* surface-hydroxylated (-111)-oriented monoclinic HfO₂ carrying 2.3 terminally bound and 2.3 bridged OH per nm², reaction O-[C3H9Si]* + MoO2Cl2 → O-MoOCl2(O[C3H9Si])* at a full inhibitor layer of (dimethylamino)trimethylsilane (bound by SiMe3(NMe2) + H* → SiC3H9* + C2H7N; 3.1 per nm²), less one molecule per cell,, slab cell with a surface area of 1.31 nm²: rev-vdW-DF2//r²SCAN+rVV10 (remark: not checked against measurements; the reference layer relaxed to a lower form) energy of the adsorbed products relative to the separated reactants -1.73 eV